First-principles data

1. Cd3Pb2SiCl18, two-dimensional structure: r2SCAN ionization energy 8.05 eV
2. Al4Te2SeS, two-dimensional structure: HSE06@PBE (remark: doubtful) ionization energy 5.49 eV
3. InGaSe2, sheet: PBE+D3(BJ) (remark: doubtful) ionization energy 6.12 eV
4. Ga2SeS, sheet, +1.5% biaxial strain in its plane: HSE06@PBE (remark: doubtful) ionization energy 6.35 eV
5. TaReSe4, two-dimensional structure: PBEsol ionization energy 5.27 eV
6. ZrTiS6, two-dimensional structure, +4.5% equibiaxial in-plane strain: LAK (remark: doubtful) ionization energy 6.30 eV
7. CrI3, two-dimensional structure: LDA ionization energy 5.93 eV
8. GeSb2Se4, two-dimensional structure: HSE06@PBE (remark: doubtful) ionization energy 5.08 eV
9. RuNiCl6, sheet: PBEsol ionization energy 6.28 eV
10. GeSb2Te4, two-dimensional structure: PBE ionization energy 4.79 eV
11. As2SeS2, two-dimensional structure, +1% equibiaxial in-plane strain: PBE ionization energy 5.76 eV
12. CdBr2, two-dimensional structure, +1.5% equibiaxial in-plane strain: PBEsol ionization energy 7.27 eV
13. GeSnS4, two-dimensional structure, cell parameters taken from GeSnSe4: PBEsol ionization energy 6.84 eV
14. Ga4TeSeS2, two-dimensional structure: LDA (remark: doubtful) ionization energy 5.34 eV
15. SnO, sheet: PBE+SOC ionization energy 5.47 eV
16. CdMnCl4, two-dimensional structure, +1.2% equibiaxial in-plane strain: PBEsol+U ionization energy 7.40 eV
17. BN, sheet: r2SCAN ionization energy 6.04 eV
18. Sn3GeS8, two-dimensional structure, uniaxially strained by +1% along a shortest lattice vector: PBE ionization energy 7.02 eV
19. InS, two-dimensional structure, uniaxial strain of +1.5% in the sheet plane, transverse to the shortest primitive vector: LDA ionization energy 6.56 eV
20. InSe, two-dimensional structure, +0.75% equibiaxial in-plane strain: HSE06@PBE ionization energy 6.38 eV
21. Sb2SeTe2, two-dimensional structure, uniaxially strained by +1% along a shortest lattice vector: HSE06@PBE ionization energy 5.22 eV
22. SnGeSe2, two-dimensional structure, uniaxially strained in-plane by +3.2%, normal to a shortest lattice vector, remaining dimensions unchanged: PBEsol (remark: doubtful) ionization energy 4.33 eV
23. SnSe, two-dimensional structure, cell parameters taken from GeSe: HSE03 ionization energy 4.31 eV
24. HfSe2, two-dimensional structure: r2SCAN ionization energy 5.91 eV